First-principles data

Task: estimate the AK13 result for Ba5Bi2OS (P4/mmm).
Answer: ε$_∞$ (isotropic average) 6.926 and directionally averaged long-wavelength refractive index 2.632

Task: estimate the SevenNet-l3i5 (machine-learned potential) result for VCrPt4 (Pmmm) (+1.5% uniaxial strain along [010]).
Answer: wavenumber of the lowest-lying optical phonon at the Brillouin zone centre (negative if imaginary) 48.97 cm⁻¹

Task: estimate the DFT-PBEsol result for As$_2$MgO$_6$ (P$\bar{3}$1m) (under uniaxial strain of -0.8% in the [11$\bar{2}$0] direction) (remark: without LO-TO splitting).
Answer: top zone-centre optical mode 729 cm⁻¹

Task: estimate the PBEsol+DMFT result for intermetallic Mg$_5$Ni (P4/mmm).
Answer: calculated band-gap energy 0.00 eV